GaN, nearest-neighbor V_Ga–In_Ga pair, ground-state configuration along the migration path by HSE (remark: a rival form or path lies close; not checked against measurements) => lowest principal value of the elastic dipole (positive if it expands the crystal) (charge -3, Fermi level at the valence band top) 13.3 eV, middle principal value of the elastic dipole (positive if it expands the crystal) (charge -3, Fermi level at the valence band top) 13.7 eV, highest principal value of the elastic dipole (positive if it expands the crystal) (charge -3, Fermi level at the valence band top) 18.3 eV
InP, Li_In defect, ground-state structure at each charge state q by HSE => lowest principal value of the elastic dipole (positive if it expands the crystal) (charge -1, Fermi level at the valence band top) -5.0 eV, middle principal value of the elastic dipole (positive if it expands the crystal) (charge -1, Fermi level at the valence band top) -0.8 eV, highest principal value of the elastic dipole (positive if it expands the crystal) (charge -1, Fermi level at the valence band top) -0.8 eV
beta-Ga2O3 (C2/m), interstitial C, in its lowest form at each charge by DD-r²SCAN (remark: not checked against measurements) => lowest principal value of the elastic dipole (positive if it expands the crystal) (charge 0) 9.7 eV, middle principal value of the elastic dipole (positive if it expands the crystal) (charge 0) 14.3 eV, highest principal value of the elastic dipole (positive if it expands the crystal) (charge 0) 24.9 eV
beta-Si3N4, La_i defect, ground-state configuration along the migration path by GGA-PBEsol (remark: not checked against measurements) => lowest principal value of the elastic dipole (positive if it expands the crystal) (charge +3, Fermi level at the valence band top) -3.1 eV, middle principal value of the elastic dipole (positive if it expands the crystal) (charge +3, Fermi level at the valence band top) 19.5 eV, highest principal value of the elastic dipole (positive if it expands the crystal) (charge +3, Fermi level at the valence band top) 19.5 eV